[HSE06@PBE] cadmoselite (cadmium selenide), (101̄0) facet, 7.4 Å film: theoretical E_g = 2.1 eV; vs observed: CdSe (P63mc): band gap = 1.75 eV (n-type)
[PBE0@PBE] Al5PSb2As2 [Cm]: theoretical E_g = 2.1 eV
[DFT-PBEsol] triclinic In₄N₂PSb [P1], neutral N vacancy (site 1 of 2), 32-atom cell: N(E) within ~0.4 eV of E_F = 0.192 states/eV per atom
[DFT-PBEsol] Ga2Al2NAs3 [Pm] (remark: doubtful): N(E) within ~0.4 eV of E_F = 0.130 states/eV per atom